Computed values

alpha-V2O5 [Pmmn], self-trapped hole | r²SCAN+rVV10 | self-trapping energy 0.38 eV | level energy relative to the VBM (E − E_VBM) 1.25 eV | lattice distortion energy 0.87 eV | hopping energy barrier E_hop 0.16 eV
NaPrO₂ [I4₁/amd], self-localized hole | r2SCAN | self-trapping energy 0.35 eV
RbSmO₂ [R3̄m], self-trapped electron polaron | r2SCAN (remark: no self-trapped carrier was found) | self-trapping energy 0.00 eV
RbH₂PO₃ [P2₁/c], self-localized hole | r2SCAN | self-trapping energy 1.53 eV | level energy relative to the VBM (E − E_VBM) 3.36 eV | lattice distortion energy 1.83 eV
Sr2ZnS3 [Pnma], self-trapped hole | r2SCAN | self-trapping energy 0.05 eV | level energy relative to the VBM (E − E_VBM) 0.55 eV | lattice distortion energy 0.50 eV
HfTiO4 [P-1], self-trapped hole | r2SCAN | self-trapping energy 0.48 eV | level energy relative to the VBM (E − E_VBM) 1.63 eV | lattice distortion energy 1.15 eV | hopping energy barrier E_hop 0.34 eV
2H-GaSb, self-trapped electron polaron | r²SCAN+rVV10 (remark: no self-trapped carrier was found) | self-trapping energy 0.00 eV
Mg2CdSeS2 [Cmc21], self-trapped hole | r²SCAN+rVV10 | self-trapping energy 0.27 eV | level energy relative to the VBM (E − E_VBM) 1.32 eV | lattice distortion energy 1.05 eV | hopping energy barrier E_hop 0.10 eV
SrMgGe [Pnma], self-trapped electron polaron | r2SCAN (remark: no self-trapped carrier was found) | self-trapping energy 0.00 eV
melilite-type Sr₂MgGe₂O₇, self-localized hole | r2SCAN | self-trapping energy 1.09 eV | level energy relative to the VBM (E − E_VBM) 2.46 eV | lattice distortion energy 1.37 eV | hopping energy barrier E_hop 0.53 eV
ZrSi₂O₆ [C2/c], self-localized hole | r2SCAN | self-trapping energy 0.84 eV | level energy relative to the VBM (E − E_VBM) 2.39 eV | lattice distortion energy 1.55 eV | hopping energy barrier E_hop 0.19 eV
PtF₄ [Fdd2], self-localized hole | r2SCAN | self-trapping energy 0.10 eV | level energy relative to the VBM (E − E_VBM) 0.26 eV | lattice distortion energy 0.16 eV
Cd3BeS4 [I-42m], self-trapped hole | r2SCAN (remark: no self-trapped carrier was found) | self-trapping energy 0.00 eV
Cu₂InGaTe₂Se₂ [C2], self-trapped electron polaron | r²SCAN+rVV10 (remark: no self-trapped carrier was found) | self-trapping energy 0.00 eV
AgVO₃·H₂O [Pnma], self-trapped electron polaron | r²SCAN+rVV10 | self-trapping energy 0.48 eV | trap level below the conduction band edge 1.08 eV | lattice distortion energy 0.60 eV | hopping energy barrier E_hop 0.07 eV
α-HgS, self-trapped electron polaron | r²SCAN+rVV10 (remark: no self-trapped carrier was found) | self-trapping energy 0.00 eV
ordered Mg₀.₂₅Zn₀.₇₅O [Pmn2₁], self-localized hole | r2SCAN (remark: no self-trapped carrier was found) | self-trapping energy 0.00 eV
CsKZrS₃ [C2/c], self-trapped electron polaron | r²SCAN+rVV10 | self-trapping energy 0.32 eV | trap level below the conduction band edge 0.90 eV | lattice distortion energy 0.58 eV | hopping energy barrier E_hop 0.04 eV
CaGeO₃ garnet, self-localized hole | r2SCAN | self-trapping energy 0.90 eV | level energy relative to the VBM (E − E_VBM) 2.15 eV | lattice distortion energy 1.25 eV | hopping energy barrier E_hop 0.40 eV
chalcopyrite AgAlTe₂, self-trapped electron polaron | r²SCAN+rVV10 (remark: no self-trapped carrier was found) | self-trapping energy 0.00 eV
BaP4Te2 [Pnma], self-trapped hole | r²SCAN+rVV10 (remark: no self-trapped carrier was found) | self-trapping energy 0.00 eV
stannite Cu₂HgGeS₄, self-trapped electron polaron | r2SCAN (remark: no self-trapped carrier was found) | self-trapping energy 0.00 eV
Li₈Nb₂O₉ [P1̄], self-trapped electron polaron | r2SCAN | self-trapping energy 0.41 eV | trap level below the conduction band edge 1.31 eV | lattice distortion energy 0.90 eV
Rh₂O₃(II), self-localized hole | r2SCAN (remark: no self-trapped carrier was found) | self-trapping energy 0.00 eV